Simulation summary

| crystal | case | theory | remark | electronic energy of the transition state relative to the separated reactants (2 Ge-O bonds form, Ge-Ge breaks, O-O breaks and H transfer) [kJ/mol] |
|---|---|---|---|---|
| oxidation of the Ge-Ge bond of cluster-model SiGe, Ge(GeH₃)(SiH₃)(OH)-GeH₃, by peracetic acid (PAA) in water | 3 further explicit waters, etchant at 1 mol/L, one-step oxidation | ωB97M-V/SMD//B3LYP-D4 | this method missed its lab check | 59.2 |